BaP4Te2 (space group Pnma) by r2SCAN+rVV10 → hydrostatic pressure coefficient of the energy gap -91.9 meV/GPa, theoretical dE_g/d ln V 3.07 eV, theoretical direct band gap deformation potential ∂Eg,dir/∂ln V 2.52 eV, B 33.5 GPa
SnNbRu2 (space group I4/mmm) by DFT (r2SCAN) → occupation n_4d per Ru atom 7.5, EF-referenced center of mass of the occupied Ru 4d partial DOS -3.13 eV, occupation n_4d per Nb atom 4.0, EF-referenced center of mass of the occupied Nb 4d partial DOS -3.71 eV, occupation n_5s per Sn atom 1.2, EF-referenced center of mass of the occupied Sn 5s partial DOS -9.43 eV